{"formula": "novgorodovaite (Ca₂(C₂O₄)Cl₂·2H₂O)", "case": "electron carriers", "xc": "r2SCAN + SOC", "Seebeck coefficient at 900 K (doping 1e+18 per cm³) [μV/K]": -774, "Seebeck coefficient at 900 K (doping 1e+19 per cm³) [μV/K]": -576, "Seebeck coefficient at 900 K (doping 1e+20 per cm³) [μV/K]": -377, "Seebeck coefficient at 900 K (doping 1e+21 per cm³) [μV/K]": -175}